Simulation summary

According to LAK on r2SCAN geometries, an O atom (of a hydroxyl; neighbours Ga at 1.86 Å (which has 4 O), In at 2.11 Å (6 O); H at 1.023 Å; 1.02 Å from the defect) at interstitial H (charge +1; as a hydroxyl; nearest metals Ga at 2.3 Å, In at 2.6 Å, In at 2.7 Å, In at 2.9 Å and In at 2.9 Å) in amorphous In-Ga-Zn oxide (In:Ga:Zn = 2:3:1) (remark: such values missed their lab check; a learned potential made the glass) has a C_Q (e²qQ/h) of ¹⁷O of 5.83 MHz and an EFG tensor asymmetry of 0.32. According to LAK on r2SCAN geometries, an O atom (bonded to 2 Ga and 1 Zn; 3.16 Å from the defect) at interstitial H (charge -1; as H on metal; nearest metals Ga at 1.6 Å, Ga at 2.5 Å, Ga at 2.9 Å, Ga at 3.0 Å and Ga at 3.2 Å) in amorphous ternary oxide containing gallium and zinc in a mole ratio of 2 to 1 (remark: such values missed their lab check; a learned potential made the glass; usually not the lowest form at this charge) has a C_Q (e²qQ/h) of ¹⁷O of 6.22 MHz. At the HSE06 on r2SCAN geometries level, an O atom (bonded to 3 In and 1 Ga; to 2 In and 1 Ga without the defect; 3.09 Å from the defect) at an O vacancy holding one H (charge +1; as H on metal; the missing O was bonded to 1 In and 2 Ga; nearest metals In at 1.6 Å, Ga at 1.9 Å, Ga at 3.2 Å, In at 3.2 Å and Ga at 3.3 Å) in amorphous ternary oxide containing indium and gallium in a mole ratio of 2 to 1 (remark: such values missed their lab check; a learned potential made the glass; includes a lasting rearrangement of the glass) shows a C_Q (e²qQ/h) of ¹⁷O of 2.66 MHz. At the HSE06 on r2SCAN geometries level, an O atom (bonded to 1 In and 2 Ga; 3.32 Å from the defect) at an O vacancy (charge +2; the missing O was bonded to 1 In, 2 Ga and 1 Zn; nearest metals In at 2.2 Å, Ga at 2.3 Å, Ga at 2.3 Å, Zn at 2.4 Å and Ga at 3.2 Å) in amorphous indium gallium zinc oxide with an atomic ratio of In:Ga:Zn = 1:2:1 (remark: such values missed their lab check; a learned potential made the glass; includes a lasting rearrangement of the glass; the sign means little, as η is near 1) shows a C_Q (e²qQ/h) of ¹⁷O of 3.92 MHz.